DFT results

Task: estimate the HSE06 on r²SCAN geometries result for an O atom (bonded to 2 In and 1 Ga; 3.87 Å from the defect) at an O vacancy holding one H (charge -1; as H on metal; the missing O was bonded to 4 In; nearest metals In at 2.2 Å, In at 2.3 Å, In at 2.5 Å, In at 2.6 Å and Ga at 3.5 Å) in a-InGaZnO (In:Ga:Zn = 3:1:1) (remark: such values missed their lab check; a learned potential made the glass; it may ionize in a larger cell; metals trap two of the electrons, and in HSE06 such forms are almost never as stable as charge +1).
Answer: quadrupole coupling C_Q of ¹⁷O -3.52 MHz

Q: What does ωB97M-V/SMD//B3LYP-D4 with no outer waters give for the aqueous conversion of [As(C2O4)(OH)2]⁻ (seesaw, singlet, ligand bound by 2 carboxyl O) to [AsO(C2O4)]⁻ (trigonal pyramidal, singlet, ligand bound by 2 carboxyl O) (balanced by liquid water; ligand, in any protonation state: oxalate) (remark: not checked against measurements)?
A: The standard Gibbs energy change at 25 °C is 13.0 kJ/mol.

Task: estimate the RPBE result for W diffusion along the (11$\bar{2}$1)[1$\bar{1}$00] symmetric tilt grain boundary in hcp Ru (remark: the same calculation in r2SCAN missed its lab check).
Answer: migration barrier of the pair of substitutional W and a vacancy on Ru sites (along [1-100]) 1.39 eV and migration barrier of the pair of substitutional W and a vacancy on Ru sites (along [11-2-6]) 1.39 eV

Task: estimate the r²SCAN+rVV10 result for the reaction O-H* + O-Ta(OEt)4* → (O)2Ta(OEt)3* + EtOH (later ligand exchange; following O-H* + Ta(OEt)5 → O-Ta(OEt)4* + EtOH; the grafted Ta is bonded to one O and one OH of the surface) on OH-covered a-SiO$_{2}$ with 4.1 OH sites per nm² (slab area 1.45 nm² per cell) (remark: this method missed its lab check on barriers; one patch of a glass that a learned potential made).
Answer: activation barrier 0.33 eV, reverse barrier (from the adsorbed products) 0.53 eV and overall barrier (largest rise from any state to a later one, desorption included) 1.03 eV